compound  case  theory  remark  transition level above valence band of GaN (+4/+2) [eV]  transition level above valence band of GaN (+2/0) [eV]
an N vacancy with added H near the interface of Al2O3 on GaN(0001)  0.9 Å into the GaN from interface 2, the N face, (000-1), of GaN against Al2O3  DFT-HSE06  one site in one model; the passivant doesn't stay bonded at the defect; an unsure charge correction; this method missed its lab check  0.76  2.69